Within GGA-PBEsol, HfPdNi2Si4 (Pm) (-2.4% uniaxial strain along [001]) is found to have a volume of 13.5 A^3/atom.
MgIn2SnO6 (P-6m2, No. 187) was studied in GGA-PBEsol, where its electronic DOS in a window of about ±0.2 eV centered on the Fermi energy equals 0.273 states/eV per atom.
Pt4Pd4Ga (I4/mmm, No. 139) (in the unit cell of Pt4Ni4Ga) was studied in AM05, where its electronic DOS in a window of about ±0.2 eV centered on the Fermi energy equals 0.845 states/eV per atom.
Within HSEsol, S (Cmcm, No. 63) (at a pressure of 6 GPa) is found to have a calculated energy band gap of 1.15 eV. In the lab, S (orthorhombic, Fddd) at ambient pressure shows a band gap of 2.6 eV.
SrCaAgMg (Pm) was studied in BEEF-vdW, where its calculated energy band gap equals 0.00 eV.
Within HSE12, Pb2Zn2S3Te (Amm2, No. 38) is found to have a calculated min. direct gap of 2.072 eV.
Within PET-OMat-S (machine-learned potential), CoPdZrSi2 (C2, No. 5) is found to have a volume of 14.8 A^3/atom.
Within r²SCAN, Sc4AsS4 (C2/m) (+3% uniaxial strain along [100]) is found to have a length of lattice vector a of 12.81 Å, a cell parameter along the b axis of 3.701 Å, a lattice parameter c of 9.201 Å, a density ρ of 3.402 g/cm³, a ⟨dNN⟩ of 2.587 Å and a shortest Sc–neighbor distance in the first coordination shell of 2.536 Å.
NbRu5C4 (P4/mmm, No. 123) was studied in LDA (remark: doubtful), where its electronic DOS in a window of about ±0.2 eV centered on the Fermi energy equals 0.619 states/eV per atom.
Within BEEF-vdW, KCoGaF6 (P312, No. 149) is found to have a magnetic moment of 0.33 μB/atom.
CaLaPt2Ni6B2 (P6/mmm, No. 191) was studied in r²SCAN, where its E_f equals -0.55 eV/atom.
Within GAM, 3R-AgInO2 (-2% equibiaxial strain in (11-20)) (remark: doubtful) is found to have a hole effective mass mh* harmonically averaged over directions of 1.590 m_e.
Within rev-vdW-DF2, NbW3S3Se5 (P3m1, No. 156) (at a pressure of 3 GPa) is found to have an electronic DOS in a window of about ±0.4 eV centered on the Fermi energy of 0.248 states/eV per atom.
Within rev-vdW-DF2, HNiO2 (Pmn21, No. 31) is found to have a calculated energy band gap of 0.00 eV. In the lab, HNiO2 (phase not stated) shows an optical gap of 1.75 eV (approximate, n-type, charged electrode material, optical absorption).
Ag2Te2Se (C2/m, No. 12) (-1.5% equibiaxial strain in (001)) was studied in r²SCAN, where its electronic DOS in a window of about ±0.2 eV centered on the Fermi energy equals 0.505 states/eV per atom and its mean in-plane stress (negative in compression) equals -0.751 GPa.
Within LAK, CO2 (P42/mnm, No. 136) is found to have a median optical transition energy of 10.06 eV.
Within r2SCAN-L, TaMoCN (P3m1, No. 156) (P3m1 chemical order, 19% hetero-pairs) (remark: doubtful: it includes the strain energy of another functional's geometry) is found to have an energy relative to the P3m1 ordering with 12% unlike pairs of 10.00 meV/atom.
Within MACE-MPA-0 (machine-learned potential), Ta3Ir4Al (P4/mmm) is found to have a G_VRH of 116.0 GPa, a Young's modulus (Voigt–Reuss–Hill average) of 305.7 GPa, an elastic stiffness c11 of 480.0 GPa, an elastic stiffness c12 of 177.0 GPa, an elastic stiffness c13 of 194.2 GPa and an elastic stiffness c33 of 431.0 GPa.
Zn2AlNO2 (Cmc21, No. 36) was studied in HSE06, where its electron effective mass m* equals 0.29 m_e.
InBiSe2 (R3m) was studied in TASK, where its electron effective mass m* equals 0.27 m_e.
Within PET-OMat-S (machine-learned potential), Mg5MnS6 (C2/m, No. 12) is found to have an E_f of -1.28 eV/atom.
NaLiLuSbS4 (P2/m, No. 10) was studied in HSE06, where its electron effective mass m* equals 0.41 m_e.
CrFe3 (R-3m, No. 166) was studied in r²SCAN (remark: doubtful), where its electronic DOS in a window of about ±0.2 eV centered on the Fermi energy equals 0.740 states/eV per atom, its Fermi-surface average of vF equals 3.225 10⁵ m/s, its spin polarization P close to the Fermi level equals 29.90 % and its largest on-site spin moment equals 2.472 Bohr magnetons.
Within LDA, Ta3O8 (Pmma, No. 51) is found to have an electronic DOS in a window of about ±0.4 eV centered on the Fermi energy of 0.394 states/eV per atom.
Within GGA-PBEsol, ZnIrCl6 (R-3, No. 148) is found to have a volume of 20.3 A^3/atom.
Within r²SCAN, CaPdSb (P63/mmc, No. 194) is found to have an E_f of -0.95 eV/atom.
Within r²SCAN, RbTe (Pbam) (+2.4% uniaxial strain along [100], other dimensions held) is found to have an electron effective mass m* of 0.94 m_e.
Ni3Au2AgBi2 (Amm2) was studied in PET-OMat-S (machine-learned potential), where its volume equals 18.4 A^3/atom.
Y6Al3O2 (I4/mmm) was studied in AM05, where its electronic DOS in a window of about ±0.4 eV centered on the Fermi energy equals 0.585 states/eV per atom.
TiTaCo2Al4 (Pmm2, No. 25) (-0.75% equibiaxial strain in (010)) was studied in r²SCAN, where its volume equals 13.8 A^3/atom.
Within GGA-PBEsol, BaPdAuGa (R3m, No. 160) is found to have a volume of 23.9 A^3/atom.
Within HSE06, MgZnTe2 (Pmn21, No. 31) (+3% axial strain along [100] at fixed cross-section) is found to have a ⟨dNN⟩ of 2.711 Å, a shortest Zn–neighbor distance in the first coordination shell of 2.679 Å and a maximum first-shell bond length around zinc of 2.729 Å.